DFT results

zirconium tin sulfide ZrSn2S6, sheet, +1% biaxial strain in its plane by GGA-PBE -> mean distance to the nearest neighbour 2.591 Å, height between the outermost atoms 2.942 Å, shortest distance from Zr to its first shell of neighbours 2.583 Å, longest distance from Zr to its first shell of neighbours 2.637 Å
GaAlP2 (Pmc21), +2.4% uniaxial strain along [001] by GGA-PBE -> volume 21 Å³/atom
ruthenium cobalt palladium silicide RuCo3PdSi10 (Imm2, No. 44) by rSCAN (remark: doubtful: it includes the strain energy of another functional's geometry) -> formation energy -0.3 eV/atom
intermetallic WMn (R-3m, No. 166) by GGA-PBEsol (remark: not the ground state) -> density of states at the Fermi level 1.173 states/eV per atom, mean Fermi velocity 4.128 10⁵ m/s, spin polarisation near the Fermi level 11.37 %, largest spin moment on one atom 1.569 μB